With ωB97M-V//ωB97X-D3(BJ), we obtain for the dissociative attachment process e + AlH(CF3) → H + Al(CF3)⁻ in the gas phase (remark: not checked against measurements) a thermochemical threshold Eth(0 K) of 1.20 eV.

Calculations on the gas-phase dissociative electron attachment e⁻ + GaMe(CF3) → Ga(CF3)⁻ + CH3 with CCSD(T)//ωB97X-D3(BJ) (remark: not checked against measurements) yield a thermochemical threshold Eth(0 K) of 0.65 eV.

Calculations on the gas-phase reaction e + Nb(O)H3 → Nb(O)H2⁺ + H + 2e with rearrangement of the fragment ion with B2GP-PLYP-D3(BJ)//ωB97X-D3(BJ) (remark: not checked against measurements; a ground state's spin is unsure) yield a thermochemical threshold Eth(0 K) of 10.69 eV.

With B2GP-PLYP-D3(BJ)//ωB97X-D3(BJ), we obtain for the gas-phase dissociative electron attachment e⁻ + SiMe3(OEt) → SiMe2(OEt) + CH3⁻ (remark: not checked against measurements) a thermochemical threshold Eth(0 K) of 3.94 eV.

With CCSD(T)//ωB97X-D3(BJ), we obtain for the gas-phase dissociative electron attachment e⁻ + EtPO3H2 → PO(OH)2 + C2H5⁻ (parent molecule: ethylphosphonic acid) (remark: not checked against measurements) a thermochemical threshold Eth(0 K) of 4.14 eV.

Calculations on the gas-phase dissociative ionization e⁻ + InH2Me → InHMe⁺ + H + 2 e⁻ with CCSD(T)//ωB97X-D3(BJ) (remark: not checked against measurements) yield a thermochemical threshold Eth(0 K) of 9.27 eV.

Calculations on the dissociative attachment process e + PbO2 → O + PbO⁻ in the gas phase with ωB97M-V//ωB97X-D3(BJ) (remark: not checked against measurements) yield a thermochemical threshold Eth(0 K) of 0.77 eV.

Calculations on the gas-phase dissociative ionization e⁻ + AlMe2(SiMe3) → AlMe(SiMe3) + CH3⁺ + 2 e⁻ with B2GP-PLYP-D3(BJ)//ωB97X-D3(BJ) (remark: not checked against measurements) yield a thermochemical threshold Eth(0 K) of 13.11 eV.

With B2GP-PLYP-D3(BJ)//ωB97X-D3(BJ), we obtain for the gas-phase electron–PtBr4 collision process yielding the PtBr3⁺ fragment ion, a neutral Br atom and 2 free electrons (remark: not checked against measurements; a ground state's spin is unsure) a thermochemical threshold Eth(0 K) of 11.25 eV.

With PBE0-D3(BJ)//ωB97X-D3(BJ), we obtain for the gas-phase dissociative ionization e⁻ + AlMe2Br → AlMe2 + Br⁺ + 2 e⁻ (remark: not checked against measurements) a thermochemical threshold Eth(0 K) of 16.23 eV.

Calculations on the gas-phase dissociative electron attachment e⁻ + GaCpCl2 → GaCl2⁻ + Cp with r²SCAN-D4//ωB97X-D3(BJ) (remark: not checked against measurements) yield a thermochemical threshold Eth(0 K) of -0.44 eV.

With r²SCAN-D4//ωB97X-D3(BJ), we obtain for the dissociation of an isolated C2F3I molecule into CFICF and F⁻ upon capture of a free electron (parent molecule: trifluoroiodoethylene) (remark: not checked against measurements) a thermochemical threshold Eth(0 K) of 1.95 eV.

With PBE0-D3(BJ)//ωB97X-D3(BJ), we obtain for the electron-impact fragmentation of ReO2F2 gas into the cation ReOF2⁺ and the atomic anion O⁻ (remark: not checked against measurements; a ground state's spin is unsure) a thermochemical threshold Eth(0 K) of 13.79 eV.

Calculations on the gas-phase dissociative ionization e⁻ + Si(OH)(OtBu) → Si(OH)⁺ + OtBu + 2 e⁻ with r²SCAN-D4//ωB97X-D3(BJ) (remark: not checked against measurements) yield a thermochemical threshold Eth(0 K) of 11.43 eV.

Calculations on the gas-phase dissociative electron attachment e⁻ + Cu(OH)(dmap) → Cu(OH) + dmap⁻ (dmap: 1-dimethylamino-2-propoxo) with ωB97M-V//ωB97X-D3(BJ) (remark: not checked against measurements) yield a thermochemical threshold Eth(0 K) of 1.46 eV.

With CCSD(T)//ωB97X-D3(BJ), we obtain for the electron-impact fragmentation of RuO2F gas into the cation RuOF⁺ and the atomic anion O⁻ (remark: not checked against measurements; some of this molecule's thresholds have a large triples correction) a thermochemical threshold Eth(0 K) of 12.55 eV.

With B2GP-PLYP-D3(BJ)//ωB97X-D3(BJ), we obtain for the gas-phase dissociative electron attachment e⁻ + HfPhCl3 → HfCl3 + Ph⁻ (remark: not checked against measurements) a thermochemical threshold Eth(0 K) of 2.93 eV.

With B2GP-PLYP-D3(BJ)//ωB97X-D3(BJ), we obtain for the gas-phase dissociative electron attachment e⁻ + disilazane → NSi2H6 + H⁻ (remark: not checked against measurements) a thermochemical threshold Eth(0 K) of 4.12 eV.

Calculations on the gas-phase dissociative ionization e⁻ + TaO2Br → TaOBr + O⁺ + 2 e⁻ with CCSD(T)//ωB97X-D3(BJ) (remark: not checked against measurements; a ground state's spin is unsure) yield a thermochemical threshold Eth(0 K) of 20.54 eV.

With CCSD(T)//ωB97X-D3(BJ), we obtain for the reaction WCl3(OH)(g) + e⁻ → WCl3⁻(g) + OH(g) (remark: not checked against measurements) a thermochemical threshold Eth(0 K) of 2.26 eV.

Calculations on the gas-phase dissociative ionization e⁻ + CoOI2 → CoI2 + O⁺ + 2 e⁻ with CCSD(T)//ωB97X-D3(BJ) (remark: not checked against measurements; a large triples correction; a ground state's spin is unsure) yield a thermochemical threshold Eth(0 K) of 15.46 eV.

With r²SCAN-D4//ωB97X-D3(BJ), we obtain for the gas-phase dissociative electron attachment e⁻ + InMe(OtBu) → In(OtBu)⁻ + CH3 (remark: not checked against measurements) a thermochemical threshold Eth(0 K) of 0.34 eV.

Calculations on the gas-phase dissociative ionization e⁻ + ZnCl(OiPr) → Zn(OiPr) + Cl⁺ + 2 e⁻ with CCSD(T)//ωB97X-D3(BJ) (remark: not checked against measurements) yield a thermochemical threshold Eth(0 K) of 17.44 eV.

Calculations on the gas-phase dissociative ionization e⁻ + Hf(OMe)4(NHMe2) → Hf(OMe)3(NHMe2)⁺ + OCH3 + 2 e⁻ with ωB97M-V//ωB97X-D3(BJ) (remark: not checked against measurements) yield a thermochemical threshold Eth(0 K) of 9.08 eV.

With B2GP-PLYP-D3(BJ)//ωB97X-D3(BJ), we obtain for the gas-phase dissociative electron attachment e⁻ + SiH(NEt2) → SiH + NEt2⁻ (remark: not checked against measurements) a thermochemical threshold Eth(0 K) of 3.37 eV.

With r²SCAN-D4//ωB97X-D3(BJ), we obtain for the gas-phase dissociative ionization e⁻ + HCHO → HCO + H⁺ + 2 e⁻ (remark: not checked against measurements) a thermochemical threshold Eth(0 K) of 17.17 eV.

Calculations on the gas-phase electron–GeHI2 collision process yielding the GeI2⁺ fragment ion, a neutral H atom and 2 free electrons with B2GP-PLYP-D3(BJ)//ωB97X-D3(BJ) (remark: not checked against measurements) yield a thermochemical threshold Eth(0 K) of 10.29 eV.

Calculations on the gas-phase dissociative ionization e⁻ + ZnH(NEt2) → ZnH⁺ + NEt2 + 2 e⁻ with r²SCAN-D4//ωB97X-D3(BJ) (remark: not checked against measurements) yield a thermochemical threshold Eth(0 K) of 10.98 eV.

With r²SCAN-D4//ωB97X-D3(BJ), we obtain for the gas-phase electron–WClBr3 collision process yielding the WClBr2⁺ fragment ion, a neutral Br atom and 2 free electrons (remark: not checked against measurements; a ground state's spin is unsure) a thermochemical threshold Eth(0 K) of 11.34 eV.

Calculations on the gas-phase ion-pair formation e⁻ + Ga(acac)3 → Ga(acac)2⁺ + acac⁻ + e⁻ (acac: acetylacetonato) with r²SCAN-D4//ωB97X-D3(BJ) (remark: not checked against measurements) yield a thermochemical threshold Eth(0 K) of 6.04 eV.

With PBE0-D3(BJ)//ωB97X-D3(BJ), we obtain for the gas-phase ion-pair formation e⁻ + Hf(GeH3)Cl3 → HfCl3⁺ + GeH3⁻ + e⁻ (remark: not checked against measurements) a thermochemical threshold Eth(0 K) of 8.80 eV.

Calculations on the gas-phase electron–SiHClBrI collision process yielding the SiHBrI⁺ fragment ion, a neutral Cl atom and 2 free electrons with PBE0-D3(BJ)//ωB97X-D3(BJ) (remark: not checked against measurements) yield a thermochemical threshold Eth(0 K) of 12.01 eV.